## bare HfN(100), recoil ejection of Hf from the surface, kick along the outward normal to the Hf atom, which has 5 Hf-N bonds to the surface and lies 0.14 Å below the highest atom, 0.82 nm² cell at 0 K
DFT (r2SCAN) results
mean length of its Hf-N bonds to the surface (before the kick): 2.24 Å
Bader charge of the kicked Hf (before the kick): 1.97 e
mean Bader charge of the N bonded to it (before the kick): -1.92 e